DFT results

freestanding (0001)-oriented film of wurtzite GaN (P63mc, 6 cation layers thick), 2×2 cell, with 3 × (OH⁻ added on the positive face and H⁺ added on the negative face) per 35 Å² cell; r2SCAN+rVV10 (remark: not checked against measurements; sensitive to the arrangement of H); vacuum level at the polarization's positive face minus that at its negative face 2.71 eV
gas-phase dissociative ionization e⁻ + GeCl2(thf) → GeCl2 + THF⁺ + 2 e⁻, thf: tetrahydrofuran; ωB97M-V//ωB97X-D3(BJ) (remark: not checked against measurements); thermochemical threshold energy at 0 K 10.04 eV
gas-phase reaction Si(OMe)3(OiPr) → Si(OH)(OMe)3 + propene; CCSD(T)//PBE0-D3(BJ) (remark: not checked against measurements); activation enthalpy at 298 K (one step) 254.6 kJ/mol
4H-SiC (P63mc), interstitial Si, 4H polytype, charge +4, C3v symmetry, atom: the defect's Si, with 4 C and 6 Si as neighbours; DFT-r2SCAN; single-atom (Einstein) wavenumber (stiffest axis, with all other atoms held) 563 cm-1; single-atom (Einstein) wavenumber (middle axis, with all other atoms held) 560 cm-1; single-atom (Einstein) wavenumber (softest axis, with all other atoms held) 559 cm-1
SrZrO3 perovskite, (110) film at +2% biaxial strain, space group Pnma, pseudocubic axes a ≤ b, single domain at 0 K and fixed strain; DFT (LDA) (remark: not checked against measurements); lowest principal static permittivity 33.0; middle principal static permittivity 34.2; highest principal static permittivity 50.9
gas-phase reaction GaH2Cl → GaH2 + Cl; r2SCAN-D4//PBE0-D3(BJ) (remark: not checked against measurements); bond dissociation enthalpy at 298 K 443.1 kJ/mol
bare Ru(0001) slab, trichloro(cyclopentadienyl)hafnium adsorbed, 1.01 nm² cell, gas at 10 Pa; transition-state theory on optB88-vdW//r2SCAN+rVV10 (remark: not checked against measurements; the adsorbed molecule has a nearly broken bond); log10 of the equilibrium fractional coverage by the intact molecule, ignoring reactions (250 °C) 0.0
gas-phase ligand-exchange reaction TiCl4 + Al(C2H5)3 → Ti(C2H5)Cl3 + Al(C2H5)2Cl; transition-state theory with Eckart tunneling on PW6B95-D3(BJ)//ωB97X-D3(BJ) (remark: not checked against measurements; overstated, as the saddle lies below the reactants); log10 of the rate constant in cm³ molecule⁻¹ s⁻¹ (100 °C, high-pressure limit) -12.3; log10 of the rate constant in cm³ molecule⁻¹ s⁻¹ (200 °C, high-pressure limit) -13.0; log10 of the rate constant in cm³ molecule⁻¹ s⁻¹ (300 °C, high-pressure limit) -13.4; log10 of the rate constant in cm³ molecule⁻¹ s⁻¹ (400 °C, high-pressure limit) -13.6
low-density amorphous InGaZnO4 (5.53 g/cm³), O atom (bonded to 1 In and 3 Zn; 3.35 Å from the defect) at an O vacancy holding two H (charge +2; as one H on metal and a hydroxyl; the missing O was bonded to 2 In and 1 Zn; nearest metals In at 2.1 Å, In at 2.1 Å, Zn at 2.6 Å, Zn at 3.6 Å and Zn at 3.6 Å); LAK on r2SCAN geometries (remark: such values missed their lab check; a learned potential made the glass; the sign means little, as η is near 1); quadrupole coupling C_Q of ¹⁷O -2.55 MHz
hydroxylated monoclinic HfO2(-111), with 2.3 terminal OH and 2.3 bridging OH per nm², C atom (in C3H7Cl2Si; bonded to 3 H and C) of the adsorbed product of the step O-H* + Si(nPr)Cl3 → O-Si(nPr)Cl2* + HCl, coverage 0.76 per nm²; r2SCAN ΔSCF on r2SCAN+rVV10 geometries (remark: its lab check passed, but had no case like this; the product may have lower forms); core-level C 1s binding energy (from the vacuum level of the adsorbate-free surface, calibrated to one measured line) 289.44 eV
near-interfacial V_O in model 2 of an amorphous SiO2/InGaZnO4 bilayer, both layers amorphous, 5.4 Å into the amorphous SiO2 from interface 1, total charge 0, reaction: Si-Si + H2 → Si-H + H-Si; RPBE + transition-state theory with a kT/h prefactor (remark: one path at one site in one model; may include a change elsewhere in the stack; not checked against measurements); log10 of the zero-point-corrected forward rate per second (at 125 °C) -11.8; log10 of the zero-point-corrected forward rate per second (at 400 °C) -1.5; log10 of the zero-point-corrected reverse rate per second (at 125 °C) -15.4; log10 of the zero-point-corrected reverse rate per second (at 400 °C) -3.6
otherwise clean germanium(001)-2×1, strained by +1.5% in-plane, reaction Cl* + H* → HCl(g) (recombinative desorption) at neighbouring atoms of two dimers in one row (Ge-Cl and Ge-H), 2.64 nm² cell; RPBE//r2SCAN+rVV10 (remark: not checked against measurements); reaction energy (to the separated products) 1.17 eV; reaction energy (to the adsorbed products, before desorption) 1.17 eV; desorption energy of the gaseous product 0.00 eV
self-trapped holes (peroxide, charge state +2) in amorphous In-Zn-O (In:Zn = 1:2), on atoms within a few Å of an O site at the top of the valence band, originally bonded to Zn at 1.89 Å, Zn at 2.00 Å, In at 2.17 Å, In at 2.51 Å; HISS (remark: a learned potential made the glass; not checked against measurements, and a related check on crystals missed; a single hole may be bound too weakly; one site in one model; includes a lasting rearrangement of the glass); transition level below conduction band (+2/+1) 1.62 eV; transition level above valence band (+2/+1) 1.31 eV
Hf(NEtMe)4 adsorbed on bare W(110), coverage 0.67 per nm², intact; vdW-DF2 (remark: the same calculation in r2SCAN+rVV10 missed its lab check); adsorption energy (negative if bound) -1.68 eV
β-N4Si3, Si_N-H_i pair, charge -1, spin 1/2, on the N site with 3 Si at a mean 1.74 Å, about C1 symmetry, nucleus: Si with 4 N at 1.70 to 1.74 Å, 4.05 Å from the atom with the most spin; r2SCAN on HSE06 geometries (remark: this charge is never the stable one; the isotropic part lacks core polarization); isotropic ²⁹Si hyperfine coupling a -18.6 MHz; axial ²⁹Si hyperfine coupling b (A∥ = a + 2b) -0.87 MHz
electron-impact cracking of SiH2(NH2)2 gas to SiH2(NH2)⁺ + NH2 + 2e⁻; PBE0-D3(BJ)//ωB97X-D3(BJ) (remark: not checked against measurements); thermochemical threshold energy at 0 K 11.15 eV
Cl-adsorbed Al(100) (θ = 0.8 Cl/nm², initially adsorbate-free surface), 1.27 nm² cell; r2SCAN+rVV10; number of broken back bonds in the cell 0.0
the aqueous oxidation of the Si-Ge bond of Si(SiH3)2(OH)-GeH3 (a cluster model of SiGe) by HO2⁻, 3 further explicit waters, etchant at 1 mol/L, multistep oxidation; ωB97M-V/C-PCM//B3LYP-D4 (remark: this method missed its lab check); Gibbs energy of the reactant complex relative to the separated reactants (25 °C) 15.7 kJ/mol; Gibbs energy of the intermediate relative to the separated reactants (adduct, 25 °C) -19.8 kJ/mol; Gibbs energy of the second transition state relative to the separated reactants (Ge-O forms, Si-Ge breaks, O-O breaks and H transfer, 25 °C) 5.9 kJ/mol; Gibbs energy of the product complex relative to the separated reactants (25 °C) -447.6 kJ/mol
a regular O atom near the interface of amorphous Al2O3 on amorphous InGaZnO4, 1.6 Å into the amorphous InGaZnO4 from interface 2, total charge +1, reaction: O-H → H on another O, sought towards the channel's middle; DFT-r2SCAN (remark: one path at one site in one model; an end point may not be fully relaxed; may include a change elsewhere in the stack; the reactants have a lower arrangement; the products have a lower arrangement; not checked against measurements); reaction energy (final less initial state) -0.42 eV
gas-phase reaction SnMe(NMe2)3 + HF → SnMeF(NMe2)2 + HNMe2; transition-state theory on PBE0-D3(BJ) (remark: not checked against measurements; the reactants first form a complex; the barrier from the reactants' complex may be much higher; at the collision or kT/h limit); log10 of the rate per molecule in s⁻¹ under 100 Pa of the co-reactant (400 °C) 6.9
model native oxide of Cu: Cu2O(100), bridging OH coverage 5.6 per nm², reaction O-H* + AlMe3 → O-AlMe2* + CH4 (AlMe3 = trimethylaluminium), 1.43 nm² cell, gas at 10 Pa; transition-state theory on optB88-vdW//r2SCAN+rVV10 (remark: r2SCAN+rVV10 missed its lab check on sticking probabilities); Arrhenius activation energy of the reaction from the adsorbed state (250 °C) 0.40 eV; log10 of the rate constant of the reaction from the adsorbed state in s⁻¹ (250 °C) 8.9; log10 of the reverse rate constant in s⁻¹ (250 °C) -2.5; log10 of the reaction probability per collision (250 °C) 0.0
ZrCp(NMe2)3 adsorbed on fluorinated α-Al2O3(0001), with 15.3 bridging F per nm², coverage 0.73 per nm², intact; HSE06-D3//r2SCAN+rVV10 (remark: not checked against measurements); adsorption energy (negative if bound) -0.76 eV
the reaction SiF2* → SiF* + F* on Si/Ti-terminated Ti5Si3(0001); rev-vdW-DF2 (remark: this method missed its lab check; the program warned about an electronic state; the barrier may be too low, as DFT didn't follow the whole path); activation barrier from the adsorbed reactant 0.55 eV; energy of the transition state relative to the gas-phase reactant -2.14 eV
clean TiN(100) surface, RuO4 adsorbed on a full inhibitor layer of 3-hexyne (bound by hexyne → C6H9* + ½ H2; 2.8 per nm²), 1.78 nm² cell; transition-state theory on rev-vdW-DF2//r2SCAN+rVV10 (remark: not checked against measurements; its electronic state is in doubt; with estimated vibrations); Arrhenius activation energy of molecular desorption (250 °C) 3.68 eV; log10 of the rate constant of molecular desorption in s⁻¹ (150 °C) -26.0; log10 of the rate constant of molecular desorption in s⁻¹ (250 °C) -17.6; log10 of the rate constant of molecular desorption in s⁻¹ (350 °C) -12.0
SiO2 on Si(001) under 1.5% biaxial tension, Si atom (bonded to 4 O at 1.61 to 1.63 Å; 1.1 Å into the amorphous SiO2 from the interface) in a stack; HSE06 ΔSCF (remark: atoms' shifts narrowly missed their lab check; one small model of the interface; the frozen core made Si's shifts 12% too large in test molecules; includes this model's interface dipole); core-level Si 2p binding-energy shift (relative to the mean line inside the Si) 3.76 eV
a-In-Ga-O (cation ratio In:Ga = 3:1), O atom (bonded to 2 In and 1 Ga; 2.90 Å from the defect) at an O vacancy (charge +2; the missing O was bonded to 3 In and 1 Ga; nearest metals In at 2.2 Å, Ga at 2.3 Å, In at 2.3 Å, In at 2.8 Å and Ga at 3.1 Å); DFT-r2SCAN (remark: such values missed their lab check; a learned potential made the glass); quadrupole coupling C_Q of ¹⁷O 5.58 MHz; field-gradient asymmetry η 0.70
uncovered TiN(100) compared with amorphous Al2O3 having an OH density of 7.2 nm⁻², initial uptake of bis(ethylbenzene)molybdenum after the inhibitor butanal (100 Pa; a full layer wherever it stays), precursor at 10 Pa; transition-state theory on r2SCAN+rVV10 (no better than guessing on published processes) (remark: this method missed its lab check on sticking probabilities; first steps on ideal surfaces, not a film's selectivity; one patch of a glass that a learned potential made; the limits are for a further step that takes 1 s or no time; the slab has a lower form; this approach missed its lab check on selectivity; uptake on Al2O3 is rough; uptake on TiN(100) is rough); lower limit of log10 of the uptake rate on TiN(100) over that on Al2O3 (250 °C) -35.6; lower limit of log10 of the uptake rate on TiN(100) over that on Al2O3 (350 °C) -29.8; upper limit of log10 of the uptake rate on TiN(100) over that on Al2O3 (250 °C) -32.9; upper limit of log10 of the uptake rate on TiN(100) over that on Al2O3 (350 °C) -25.3
oxygen interstitial defect in a-In-Zn-O, In/Zn = 1/1, Fermi level at the conduction band minimum, against ½O2; DFT-r2SCAN (remark: a learned potential made the glass; not checked against measurements, and a related check on crystals missed); standard deviation over sites of the formation energy (charge 0) 0.19 eV; standard deviation over sites of the formation energy (charge -2) 0.25 eV
the gas-phase dissociation LaCl3(NH3) → LaCl2(NH3) + Cl; r2SCAN-D4//ωB97X-D3(BJ) (remark: not checked against measurements); bond dissociation energy at 0 K 5.49 eV
gas-phase dissociation tBuCHO → CH3C(CH2)(CH3)CHO + H, parent molecule: 2,2-dimethylpropanal; r2SCAN-D4//ωB97X-D3(BJ) (remark: not checked against measurements); bond dissociation energy at 0 K 4.05 eV
non-crystalline MgAl2O4, reaction Mg-O + H2O → Mg-OH + H-O of one molecule with one Mg-O bond, mean over 3 typical bonds; rev-vdW-DF2 on r2SCAN+rVV10 geometries (remark: the same calculation in r2SCAN+rVV10 missed its lab check on reaction energies; a learned potential made the glass; the search is unsure in glasses with a metal; at some sites the attacked bond doesn't fully break); reaction energy (from the free gas and the empty glass, negative if favourable) 0.92 eV
gaseous W(PF3), name: (trifluorophosphine)tungsten; ωB97M-V//ωB97X-D3(BJ) (remark: a ground state's spin is unsure); electronic energy of the septet relative to the quintet -0.08 eV